Computed values

PBEsol gives cubic Sr₄Te₃S (Pm3̄m, no. 221) a reciprocal of the direction-averaged inverse hole effective mass of 0.343 m_0, a G_VRH of 23.83 GPa, an E_Hill of 59.23 GPa, an ω_max(Γ) of the simulation cell of 148.1 cm^-1, a ΔE_mix vs. Fm3̄m SrS and Fm3̄m SrTe of 68.97 meV per atom and a ν (Hill average) of 0.243.